Calculated properties

compound, symmetry, system, functional, remark, result, expt.
In2GaAl2P5, No. 8, "+2.25% biaxial strain in the (100) plane, other dimensions held", DFT (PBEsol), -, theoretical band-gap energy 1.33 eV, -
K2GeBr6, No. 14, -, DFT (r2SCAN), -, formation energy per atom -1.34 eV atom⁻¹, -
wurtzite InN, P63mc, -, r²SCANh, -, theoretical band-gap energy 0.68 eV, "band gap = 0.7 eV (300 K, direct)"
ScZnInO4, No. 160, -1.6% uniaxial strain along [11-20], SevenNet-l3i5+D3(BJ) (machine-learned potential), -, "energy relative to the unstrained structure 1.384 meV atom⁻¹; uniaxial stress (+ tensile, − compressive) -2.170 GPa", -
W5N6, No. 193, -, DFT (PBE), -, DOS near E_F (about ±0.4 eV) 0.153 states/eV per atom, -
HfZrS4, -, "nanosheet, +3% uniaxial strain in its plane, at right angles to a shortest lattice vector, other dimensions held", PBE0@PBE, -, ionisation energy 7.38 eV, -
Ge2SiC, No. 156, at 8 GPa, DFT-LDA, doubtful, DOS near E_F (about ±0.2 eV) 0.267 states/eV per atom, -
NbWS4, No. 8, -, PBE+D3(BJ), -, shortest S nearest-neighbour distance 2.407 Å; longest S bond length in the first coordination shell 2.464 Å, -
HfZrSSe3, No. 156, +1.5% biaxial strain in the (0001) plane, optB88-vdW, without LO-TO splitting, ω_max(Γ) 300 cm-1, -
SnAu3, No. 139, -, AM05, -, DOS near E_F (about ±0.2 eV) 0.248 states/eV per atom; ⟨v_F⟩ 9.005 10⁵ m/s, -
GeSi2O6, C222, +1.5% biaxial strain in the (001) plane, MACE-MPA-0+D3(BJ) (machine-learned potential), -, average volume per atom 14.8 Å3/atom, -
cristobalite-like GeSe2, I-42d, -, DFT (PBE), -, effective mass of electrons 0.80 m_0, -